PET-OMat-S+D3(BJ) (machine-learned potential) run on Ag2 Ba1 Hf1 S1 Se3 (space group P1, triclinic) finished: atomic volume = 26.7 Å³ per atom
MACE-MPA-0 (machine-learned potential) run on Hf4O (space group Pm-3m) (remark: without LO-TO splitting) finished: maximum zone-center phonon frequency (no LO-TO splitting) = 367 1/cm